First-principles data

Calculations on substitutional In on the Ag site in tetragonal Al₂Ag₂La (space group I4/mmm) (doped with 10% indium) with r2SCAN yield an average DOS within approximately ±0.4 eV of the Fermi level of 0.519 states/eV per atom. With HSE06, we obtain for a neutral Y vacancy (site 1 of 2) in hexagonal Y₄SnC₂Bi (space group P-6m2) (supercell of 32 atoms) an average DOS within approximately ±0.4 eV of the Fermi level of 0.334 states/eV per atom. With PBEsol+SOC, we obtain for tetragonal AgTi₂Zr₃ (space group P4/mmm) an average DOS within approximately ±0.4 eV of the Fermi level of 1.119 states/eV per atom. With WC, we obtain for BaZn2GaP (space group I4mm) an average DOS within approximately ±0.4 eV of the Fermi level of 0.194 states/eV per atom. Calculations on a neutral H interstitial in Au3In2Sb (space group C2/m) (36-atom cell) with v2-sregTM (remark: doubtful) yield an average DOS within approximately ±0.4 eV of the Fermi level of 0.372 states/eV per atom. Calculations on substitutional Zn on the In site (next to 2 Ir) in orthorhombic In₄IrSr (space group Pmma) (1 of 16 replaced) with PBEsol yield an average DOS within approximately ±0.4 eV of the Fermi level of 0.357 states/eV per atom. Calculations on substitutional Cl on the S site (next to 3 Ti) in trigonal MoTiS₂Se₂ (space group P3m1) (1 of 8 replaced) with GFN1-xTB (tight binding) (remark: doubtful: it relaxed to a cell whose proportions differ from the given one's by over 8%) yield an average DOS within approximately ±0.4 eV of the Fermi level of 0.602 states/eV per atom. Calculations on Ti2Sn (space group P63/mmc) with LDA yield an average DOS within approximately ±0.4 eV of the Fermi level of 0.956 states/eV per atom. With LAK, we obtain for tetragonal CdHf₁₁Si₈ (space group I4/m) an average DOS within approximately ±0.4 eV of the Fermi level of 0.458 states/eV per atom. Calculations on substitutional O on the B site in monoclinic NiRh₂YB (space group P2/m) (1 of 6 replaced) with r²SCAN+rVV10 yield an average DOS within approximately ±0.4 eV of the Fermi level of 0.368 states/eV per atom. With optPBE-vdW, we obtain for substitutional B on the S site (site 2 of 2) in monoclinic Y₄CSeS₂ (space group P2/m) (1 of 8 replaced) an average DOS within approximately ±0.4 eV of the Fermi level of 0.275 states/eV per atom. With SCAN+rVV10, we obtain for tetragonal Ga₃AgTi₄ (space group P4/mmm) an average DOS within approximately ±0.4 eV of the Fermi level of 0.750 states/eV per atom.